{"formula": "Al2(NiPr2)2H4 in the solid state", "case": "molecular crystal, space group C2/c, 2 formula units per primitive cell", "xc": "rev-vdW-DF2", "remark": "this method missed its lab check on differences between like compounds; melting and decomposition are ignored; this method overstates metal-organics' vapor pressures, on average over tenfold; a very soft mode may overstate the entropy and pressure; this functional's sublimation energies depend on the pseudopotentials", "log10 of the vapor pressure in Pa (25 °C)": -4.7, "log10 of the vapor pressure in Pa (125 °C)": 0.6, "log10 of the vapor pressure in Pa (175 °C)": 2.3, "log10 of the vapor pressure in Pa (225 °C)": 3.7, "sublimation temperature at a vapor pressure of 1 Torr [K]": 443}